Computed values

RuNiGe2 in P21, -0.8% biaxial strain in the (010) plane by DFT (PBEsol) => longest Ru bond length in the first coordination shell 2.999 Å, (010) out-of-plane strain 0.930 %
SrRuO3 in Imma, -0.75% biaxial strain in the (001) plane by DFT (PBE) => longest Ru bond length in the first coordination shell 2.006 Å, (001) out-of-plane strain 0.635 %
RuCoNi2Al5 in Pmm2, at 4 GPa by DFT (PBEsol) => longest Ru bond length in the first coordination shell 2.864 Å, change in cell volume -2.861 %
Na4RuPtSb4 in No. 12, +2.25% [010] uniaxial strain, lateral dimensions fixed by r2SCAN meta-GGA (remark: doubtful) => longest Ru bond length in the first coordination shell 3.055 Å
RuIr2NbO8 in Cmm2, -0.8% uniaxial strain along [001] by DFT (PBE) => longest Ru bond length in the first coordination shell 2.010 Å, mean lateral strain ε_lat 0.314 %
ordered RuCl1.5Br1.5 in No. 38, +2% strain applied along the [100] axis by rev-vdW-DF2 => longest Ru bond length in the first coordination shell 2.491 Å, mean lateral strain ε_lat -0.457 %
TiRuIr2O8 in No. 47 by DFT (PBE) => longest Ru bond length in the first coordination shell 1.996 Å
RuCoSn2 in No. 4, ε_biax = +0.5% in the (010) plane by DFT (PBE) => longest Ru bond length in the first coordination shell 3.209 Å, (010) out-of-plane strain -0.452 %